DFT results

Formula, Symmetry, Functional, Result
CaLaCuGe₃, Fmmm, r2SCAN, distance between the nearest copper and germanium atoms 2.32 angstrom; distance between the nearest calcium and germanium atoms 3.22 angstrom; distance between the nearest lanthanum and germanium atoms 3.26 angstrom
La₆SiSb₂Te₃, C2/m, r2SCAN+rVV10, partial DOS of Te 5p states at EF per eV and Te atom 0.061
MgRh₂In, P4/mmm, r2SCAN, "abs. cross section per particle volume (small sphere in water, 400–700 nm) 20 μm²/μm³; abs. cross section per particle volume (small sphere in water, 700–1350 nm) 7.0 μm²/μm³"
BaZnOSe, Cmcm, HSE06, calculated Eg 3.01 eV
Sr2Pd4Bi3, Cmce, r2SCAN, hyperbolic bandwidth 0.00 eV; interband ε2 averaged over 800–2500 nm 34
Ba₂Zn₂As₂O, C2/m, r2SCAN, me* 0.32 mₑ
Cd3SiO5, P4/nmm, r2SCAN, mean Bader effective charge QB of Cd 1.32 e; mean Bader effective charge QB of Si 3.30 e; mean Bader effective charge QB of O -1.45 e
RbAg₄Cu₃F₁₂, Im3̄, r2SCAN+U, calculated Eg 0.00 eV
C17H17ClN2O2, Pc, r2SCAN+rVV10, calculated Eg 2.27 eV
ScTaSi₂O₈, I4̄m2, r2SCAN, bulk modulus divided by modulus of rigidity 2.05; longitudinal acoustic velocity 8.49 km s⁻¹; transverse acoustic velocity 4.61 km s⁻¹; average elastic wave velocity vm 5.15 km s⁻¹; Debye temperature θD 703 K; minimum lattice thermal conductivity 2.1 W/(m K)
Ba₃Ho₂Cu₂PtO₁₀, C2/m, r2SCAN+U, barium 5p occupation number per atom 5.9; barycentre of the filled part of the Ba 5p band referenced to the valence band edge Ev -11.24 eV; holmium 5d occupation number per atom 1.3; barycentre of the filled part of the Ho 5d band referenced to the valence band edge Ev -2.86 eV; copper 3d occupation number per atom 9.3; barycentre of the filled part of the Cu 3d band referenced to the valence band edge Ev -3.84 eV
AcPuZrO₆, P3̄1c, r2SCAN, energy above the convex hull 74 meV/atom; cohesive energy 6.73 eV per atom; mass density 7.53 g cm⁻³; SOC-corrected formation energy -3.492 eV per atom
BiCrO₄, P2₁/c, r2SCAN+U+rVV10, mh* (17° from c*) 0.95 mₑ; mh* (∥ b) 3.3 mₑ; effective hole mass along a direction 17° from the a axis 9.1 mₑ
Cr₄AlB₆, Cmmm, r2SCAN, N(EF) 0.27 per eV per atom
LiScGe₂O₆, P2₁/c, r2SCAN shifted to the HSE06 gap, direct optical absorption onset E_onset at 1 μm⁻¹ 5.93 eV; calculated absorption onset relative to the band gap 0.24 eV; direct optical absorption onset E_onset at 10 μm⁻¹ 6.51 eV; α_dir(589 nm) 0.00 per μm; photovoltaic efficiency limit of a 0.5 μm film from direct optical transitions 0.0 %
K₃ReCl₇, Cm, r2SCAN+rVV10 shifted to the HSE06 gap, refractive index extrapolated to infinite wavelength 1.76; clamped-ion dielectric permittivity ε(∞) 3.08; optical constant n at 589 nm 1.80; double refraction at long wavelengths 0.020; birefringence at a wavelength of 589 nm 0.029; Abbe number Vd 19